Computed values

formula & space group & case & theory & remark & average DOS within approximately ±0.4 eV of the Fermi level [states/eV per atom] \\
\hline
Ir1 V3 & Fm-3m, No. 225 & - & r2SCAN+SOC & - & 0.699 \\
Ag2SnAsSe4 & P1 & neutral Se interstitial, 32-atom cell & LDA & doubtful: the cells may differ in a second way, such as a distortion that only some of them made, so their differences needn't come from the stated change & 0.305 \\
B1 CdO & - & - & PBEsol & doubtful: the average over energy may be far from the value at the Fermi level itself, and can even change the other way & 0.266 \\
Zr5Rh2Pt & Fmmm & - & r2SCAN+SOC & - & 1.057 \\